Task: estimate the r2SCAN-L result for CaCrRh₂ (space group P4/mmm).
Answer: heat of formation -0.15 eV per atom

Q: What does LDA give for Sr₃MoS₆ (space group C2/m) (remark: doubtful: it relaxed to a cell whose proportions differ from the given one's by over 8%)?
A: The heat of formation is -1.60 eV per atom.

Q: What does PET-OMAD-S (machine-learned potential) give for ordered Pb₂SnS₁.₅Te₁.₅ (space group P3m1)?
A: The heat of formation is -0.42 eV per atom.

Task: estimate the r²SCAN result for TaV₂C (space group Cmcm).
Answer: heat of formation -0.46 eV per atom